DFT results

hydrogenated amorphous Si network (H12Si108) in which 10% of the atoms are H, one triplet O2 molecule, energetically preferred site in one glass model, centered 2.39 Å from the nearest atom of the unperturbed network, closest approach O–H at 2.43 Å | PBE0-D3(BJ) on r2SCAN+rVV10 geometries (remark: not checked against measurements; a learned potential made the glass; the search can miss sites where the gas takes an electron or reacts; for the intact gas, which may also react with the glass) | E_sol (vs. free gas, < 0 if bound) 0.00 eV
interstitial O in amorphous In-Zn oxide (In:Zn = 1:1), at a site where it rests at charge 0 as a peroxide ion, with O bonded to Zn at 2.04 Å, In at 2.19 Å, In at 2.21 Å, and O bonded to Zn at 2.16 Å, In at 2.23 Å | DD-PBE0 (remark: a learned potential made the glass; not checked against measurements, and a related check on crystals missed; one site in one model) | (0/-2) CTL below the CBM 0.88 eV | (0/-2) CTL above the VBM 1.73 eV
CH2C(C)C(CH2)O adsorbed on Ru(10-11) | rev-vdW-DF2 (remark: this method missed its lab check) | formation energy referenced to gas-phase CH4, H2O and H2 3.91 eV
Al interstitial in a-SiBCN with 8% H, +1 charge state, average over supercells | RPA on r2SCAN's orbitals (remark: not checked against measurements; the glass is a bond-switching model; the guest binds to a flaw of the glass in some cells; a lower path may be missing; from 1 of 3 cells) | Em − Em(r2SCAN) for migration 10 Å from the lowest site -0.25 eV
(100)-oriented MgO with a clean surface, reaction Mg* + GaCl3(g) → [1 Ga in Mg's place, with 1 Cl adsorbed]* + MgCl2(g) at a top Mg atom (originally bonded to 5 O), lateral cell area of 1.41 nm² | ωB97M-V//r2SCAN+rVV10 (remark: not checked against measurements) | reaction energy of the conversion 0.34 eV
a-Si3N4 surface bearing 4.3 NH2 groups and 4.3 NH groups per nm², reaction NH2* + MeSO3H → O3SMe* + NH3 (MeSO3H = methanesulfonic acid), 10 Pa gas pressure, 1.16 nm² cell | transition-state theory on r2SCAN+rVV10 (remark: this method missed its lab check on sticking probabilities; its edge-sharing tetrahedra may be unusually reactive; one patch of a glass that a learned potential made; the slab has a lower form) | Arrhenius activation energy at 250 °C, relative to the adsorbed state 0.58 eV | log10(A / s⁻¹) for the reaction from the adsorbed state at 250 °C 12.3 | log k (base 10, k in s⁻¹) for the surface reaction from the adsorbed state at 250 °C 6.7 | log kb (base 10, backward reaction, s⁻¹) at 250 °C 3.1 | log10 of the reaction probability at 250 °C -0.7
product complex of the gas-phase reaction Al(CH3CH(CH3)O)(CH3)2 + HOSiH2OSiH2OH → Al(OSiH2OSiH2OH)(CH3)2 + CH3CH(CH3)OH, singlet; second reactant: a molecular model of a pair of neighbouring silanols; surface modeled: silica | PW6B95-D3(BJ)//ωB97X-D3(BJ) (remark: not checked against measurements) | ΔH(298 K) relative to separated reactants -157.2 kJ/mol
γ-TiCu (P4/nmm) | RPBE + Boltzmann transport (remark: the same calculation in r2SCAN missed its lab check) | a-axis phonon-limited resistivity at 673 K 41.3 micro-ohm cm | electron-phonon resistivity at 673 K along [001] 58.9 micro-ohm cm | direction-averaged phonon-limited resistivity at 673 K 45.9 micro-ohm cm
rutile polymorph of TiO2, coherently strained (001) film, biaxial ε∥ = -1%, P42/mnm symmetry | HSE06 on r2SCAN+rVV10 geometries (remark: not checked against measurements) | calculated bandgap 3.42 eV
Si(100)-(2×1), with one H on each dimer atom, band of the skeletal bend at CH bonded to two C and Ru (mixed with the antisymmetric Ru-C stretch of CH bonded to two C and Ru; 2 modes per cell) at the reacting site after the step Si-H* + RuCp2 → Si-Ru(C5H5)* + CpH, 1.2 nm² cell | DFT-PBEsol (remark: the product may have lower forms) | harmonic band position averaged over modes with intensities as weights 576 1/cm
gallium nitride (P6_3mc), wurtzite, [2-1-10] tension at a fixed hydrostatic pressure of 8 GPa, other stress components relaxed, stress and strain relative to the hydrostatic state | DFT-PBEsol | true stress at 15% elongation 32.0 GPa | true stress at 17.5% elongation 34.6 GPa | true stress at 20% elongation 36.0 GPa | true stress at 21.3% elongation 36.2 GPa | true stress at 22.5% elongation 36.1 GPa | true stress at 23.8% elongation 34.8 GPa
non-crystalline In-Ga oxide of metal composition In:Ga = 3:1, In atom (with a share of the trapped electrons; neighbours O at 2.12, 2.16, 2.17, 2.20 and 2.47 Å; nearest metal Ga at 2.77 Å; 3.69 Å from the defect) at an O vacancy holding one H (charge -1; as H on metal; the missing O was bonded to 3 In and 1 Ga; nearest metals In at 2.1 Å, Ga at 2.2 Å, In at 2.5 Å, In at 2.7 Å and In at 3.7 Å) | HSE06 ΔSCF on r2SCAN geometries (remark: not checked against measurements; a learned potential made the glass; it may ionize in a larger cell; metals trap two of the electrons, and in HSE06 such forms are almost never as stable as charge +1; without the cell's charged background, about 0.2 eV higher per unit of positive charge) | In 3d core-level binding energy shift relative to the In average in the defect-free film -0.71 eV